## indium gallium zinc oxide (P2/m, #10), Sb_Ga, Ga and Zn ordered in rows, charge +1, spin 1/2, about Cs symmetry, nucleus: Ga with 4 O at 1.87 to 1.91 Å, 3.28 Å from the atom with the most spin
DD-PBE0 on HSE06 geometries results
remark: this charge is never the stable one; the isotropic part lacks core polarization
Fermi contact term for ⁶⁹Ga: 42.1 MHz
axial hyperfine coupling constant b of ⁶⁹Ga (with A∥ = a + 2b): 1.32 MHz

## beta-gallium sesquioxide, V_Ga, charge +1, spin 1, on the Ga site with 4 O at a mean 1.84 Å, about C1 symmetry, nucleus: Ga with 6 O at 1.91 to 2.17 Å, 4.48 Å from the atom with the most spin
PBEsol on HSE06 geometries results
remark: a lower, rearranged state exists; the state is in doubt; the isotropic part lacks core polarization
Fermi contact term for ⁶⁹Ga: -10.3 MHz
axial hyperfine coupling constant b of ⁶⁹Ga (with A∥ = a + 2b): 0.77 MHz

## wurtzite gallium mononitride (P63mc, #186), Fe_Ga, charge 0, spin 5/2, about C3v symmetry, nucleus: Ga with 4 N at 1.95 to 1.96 Å, 5.19 Å from the atom with the most spin
PBEsol on HSE06 geometries results
remark: the isotropic part lacks core polarization
Fermi contact term for ⁶⁹Ga: -0.94 MHz
axial hyperfine coupling constant b of ⁶⁹Ga (with A∥ = a + 2b): 0.14 MHz